Calculated properties

formula & system & functional & remark & result \\
\hline
InGaZnO4 (amorphous, bare surface) & surface O atom (bonded to 2 Ga, and to Zn of the adsorbate; 0.4 Å below the adsorbate-free surface's top heavy atom) beside intact adsorbed ZnEt2, coverage 0.86 per nm² & r²SCAN+rVV10 & one small patch, and a learned potential made the glass; at best metastable, as a reacted form is lower & O-Ga bond length (min) 1.87 angstrom; longest O–Ga bond length 1.88 angstrom; surface–adsorbate O–Zn bond length 2.08 angstrom \\
β-phase Ga2O3 (010) facet with a hydroxyl layer of 5.8 terminally bound and 5.8 bridge-bonded OH per nm² & surface O atom (bonded to 2 Ga, and to Mo of the adsorbate; 1.9 Å below the adsorbate-free surface's top heavy atom) beside the adsorbed product of the step O-H* + MoO2Cl2 → O-MoO2Cl* + HCl, coverage 0.73 per nm² & r²SCAN+rVV10 & the product may have lower forms & O-Ga bond length (min) 1.86 angstrom; longest O–Ga bond length 1.98 angstrom; surface–adsorbate O–Mo bond length 1.94 angstrom \\